Calculations on P-6m2 GaSe(0001) on P-3m1 ZrSe2(0001) with r2SCAN+rVV10 yield a work of separation of 0.295 J/m², a shortest distance across of 3.80 Å and an interface dipole of -0.119 eV.
With GGA-PBEsol, we obtain for copper magnesium sulfide (Cu2Mg9S10) in #164 a density of 3.11 g/cm³ and an energy above competing phases of 37 meV/atom.
With r2SCAN+rVV10, we obtain for cubic NaF(100) deposited on tetragonal AlGaAs2(112) [zincblende (110)] a work of separation of 0.445 J/m², a shortest distance across of 1.78 Å and an interface dipole of -2.20 eV.
Calculations on trigonal Zr5Te6(11-20) deposited on monoclinic Nb2Se3(10-1) with r2SCAN+rVV10 yield a work of separation of 1.11 J/m², a shortest distance across of 2.71 Å and a contact potential of -1.18 eV.
Calculations on rhombohedral Bi(01-12) deposited on monoclinic Ta2O5(100) with r2SCAN+rVV10 (remark: this method failed a lab check: work of separation) yield a work of separation of 0.438 J/m².
Calculations on fcc Al(100) deposited on orthorhombic InSbS3(001) with r2SCAN+rVV10 (remark: this method failed a lab check: work of separation) yield a work of separation of 0.882 J/m².
With r2SCAN+rVV10, we obtain for orthorhombic ZrSi(010) deposited on cubic ZnS(110), coincidence cell 2 a shortest distance across of 2.49 Å and an interface dipole of -0.597 eV.
With r2SCAN+rVV10, we obtain for Nb(110) deposited on ZrO2(100) (polar orthorhombic hafnia type) (remark: this method failed a lab check: a work of adhesion's change between two substrates) a work of separation of 2.41 J/m², a work of adhesion (at most twice the metal's surface energy) of 2.41 J/m² and a contact angle of 91.5 degrees.
With r2SCAN+rVV10, we obtain for L12 VRh3(100) deposited on tetragonal ZrO2(001) a shortest distance across of 1.84 Å and an interface dipole of 0.231 eV.
With HSE06+SOC, we obtain for the InGaAs (In fraction 0.25)/In0.6875Al0.3125As0.625P0.375 heterojunction, (001) orientation, at the in-plane lattice constant of In0.25Ga0.75As an electron barrier from the first layer into the second of 0.307 eV, a hole barrier from the first layer into the second of 0.214 eV, a theoretical first layer's gap of 0.883 eV and a theoretical second layer's gap of 1.40 eV.
With r2SCAN+rVV10, we obtain for I4/mmm In(110) on Fm-3m RbI(110), fit 3 a shortest distance across of 3.25 Å and an interface dipole of 0.735 eV.
With r2SCAN+rVV10 with HSE06 band edges, we obtain for a vertical MoSe2/WS2 heterostructure of monolayers an electron barrier from the lower sheet into the upper of -0.0258 eV.